triclinic C14H15NO (No. 2) by r²SCAN+rVV10 => average net Bader charge per C atom 0.06 e, average net Bader charge per H atom 0.11 e, average net Bader charge per O atom -1.24 e, average net Bader charge per N atom -1.19 e
trigonal Ba1 Ce2 Se3 (No. 164) by r²SCAN+rVV10 => average net Bader charge per Ba atom 1.30 e, average net Bader charge per Ce atom 1.56 e, average net Bader charge per Se atom -1.48 e
tetragonal Ni7 P2 Sn1 (No. 139) by DFT-r2SCAN => worst-axis resistivity scaling figure of merit ρ_0 × λ 25.9 ×10⁻¹⁶ Ω m², charge-current spin polarization P_j 17 %
monoclinic Sn3 Te4 Tl2 (No. 12) by r²SCAN+rVV10 => Tl 6s orbital occupancy per atom 1.8, E_F-referenced center of mass of the occupied Tl 6s partial DOS -5.71 eV, Tl 6p orbital occupancy per atom 1.2, Sn 5s orbital occupancy per atom 1.8, E_F-referenced center of mass of the occupied Sn 5s partial DOS -6.41 eV, Sn 5p orbital occupancy per atom 2.0
monoclinic Ba1 Bi1 C2 O6 (No. 15) by DFT-r2SCAN => density of states at the Fermi energy 0.019 per eV per atom
orthorhombic Cl1 Cs2 I3 Sn1 (No. 71) by r²SCAN+rVV10 => EFG tensor eigenvalue V_zz for Cs -1.27 ×10²¹ V/m², electric field gradient asymmetry η at the cesium nucleus 0.33, magnitude of the Cs quadrupole coupling constant 0.106 MHz, highest ν_NQR(Cs) 0.022 MHz, EFG tensor eigenvalue V_zz for Sn 4.06 ×10²¹ V/m², electric field gradient asymmetry η at the tin nucleus 0.81
Mg30MnVO32 (P4/mmm) by r²SCAN+U => electron DOS mass m_de 0.27 m_e, N_C (300 K) 3.5e+18 cm^-3, energy offset of the next same-spin conduction band 0.88 eV, energy separation to the opposite-spin conduction band minimum 0.04 eV, effective hole mass for density of states calculations 22 m_e, N_v at 300 K 2.7e+21 cm^-3
orthorhombic Ca2 Cu4 Ga5 (No. 71) by DFT-r2SCAN => magnitude of the Cu quadrupole coupling constant 10.5 MHz, highest ν_NQR(Cu) 5.45 MHz